| Compound | Space group | Method | Lowest optical phonon at Γ (negative if imaginary) by PBEsol [cm⁻¹] | Highest phonon at Γ without the LO shift by PBEsol [cm⁻¹] | Lowest phonon among the waves that double the cell (negative if imaginary) by PBEsol [cm⁻¹] | Most imaginary phonon (negative, or 0 if there is none) by PBEsol [cm⁻¹] | Top of the phonon spectrum by PBEsol [cm⁻¹] | Mean phonon frequency by PBEsol [cm⁻¹] |
|---|---|---|---|---|---|---|---|---|
| β1-NiZn | P4/mmm | PBEsol, harmonic | 224 | 267 | 66 | 0 | 279 | 184 |